Computed values

## Nb3Ta (Fm-3m, cubic), same cell size and shape as TaW3
DFT (PBE) results
average DOS within approximately ±0.2 eV of the Fermi level: 1.272 states/eV per atom
Fermi velocity averaged over the Fermi surface: 5.787 10⁵ m/s

## AlGaN2 (F-43m, cubic)
DFT (PBE) results
calculated band gap: 2.56 eV

## PtRu3 (Pm-3m, cubic)
DFT (PBEsol) results
average DOS within approximately ±0.2 eV of the Fermi level: 0.995 states/eV per atom
Fermi velocity averaged over the Fermi surface: 6.100 10⁵ m/s

## WVCN (Pmm2, orthorhombic)
DFT (PBEsol) results
average DOS within approximately ±0.2 eV of the Fermi level: 0.131 states/eV per atom

## VTi3CN3 (Amm2, orthorhombic)
DFT (PBE) results
average DOS within approximately ±0.2 eV of the Fermi level: 0.432 states/eV per atom

## Cs2FBr (P4/mmm, tetragonal)
DFT (PBE) results
remark: doubtful
hole effective mass m_h* harmonically averaged over directions: 1.522 mₑ

## Li4ZrTiSi2O10 (P4mm), -1.2% biaxial strain in the (001) plane
PET-OMat-S (machine-learned potential) results
atomic volume: 10.8 Å^3/atom

## SrSnO3 (Pm-3m), on the lattice of BaSnO3
MACE-MPA-0 (machine-learned potential) results
G_Hill: 76.35 GPa
isotropic Young's modulus in the Voigt–Reuss–Hill (VRH) scheme: 184.7 GPa
C11: 212.1 GPa
C12: 53.04 GPa
C44: 74.31 GPa
polycrystalline Poisson's ratio ν (Hill average): 0.210

## Ga2NAs (P-4m2, tetragonal)
SevenNet-l3i5+D3(BJ) (machine-learned potential) results
remark: doubtful: it relaxed to a cell whose proportions differ from the given one's by over 8%
atomic volume: 16.1 Å^3/atom

## cubic PbCsBr3, at 1.5 GPa
GW (G0W0@PBE) results
calculated direct gap E_g,dir: 2.149 eV

## tetragonal GeO2, [100]–[001] shear strain: +2.25%
PBE0@PBE results
calculated direct gap E_g,dir: 4.174 eV
experimental value: unstrained GeO2 (rutile, P42/mnm): band gap 4.68 eV

## SnS2, sheet
DFT (PBEsol) results
lattice parameter along the a axis: 3.646 Å
average nearest-neighbour interatomic distance: 2.570 Å
thickness between the outermost atoms: 2.948 Å